First-principles data

InAlN2 (space group Pm); PBE (remark: doubtful); mean electron mass 0.23 m_e
monoclinic AlInN3Y (space group P21); PBEsol; mean electron mass 0.37 m_e
monoclinic zirconium tetrachloride (space group P2/c), external pressure of 6 GPa; GLLB-SC; mean electron mass 1.21 m_e
orthorhombic BiI4Li (space group Imma); PBE+D3(BJ); mean electron mass 0.38 m_e
orthorhombic tantalum pentoxide (space group Pmm2), +1.5% [010] uniaxial strain; PBEsol; mean electron mass 0.55 m_e
B1 lithium chloride; PW91; mean electron mass 0.45 m_e
WMoS2Se2 (space group Pm), -4.5% biaxial strain in the (001) plane, other dimensions held; LDA (remark: doubtful); mean electron mass 0.40 m_e
Ba3ZrSn2O9 (space group Cmmm); PBE; mean electron mass 0.27 m_e